First-principles data

- Ag2SnSe3 (Imm2, #44), Ag-on-Sn antisite defect, under the most favorable growth conditions for the defect: r²SCAN+rVV10 with HSE06 band edges E_form (EF at midgap) 1.51 eV
- Ag2BeSnS4 (I-4, #82), missing Ag atom, 2a site at x = 0, y = 0, z = 0, growth conditions giving the lowest defect formation energy: r²SCAN with HSE06 band edges E_form (EF at midgap) 0.42 eV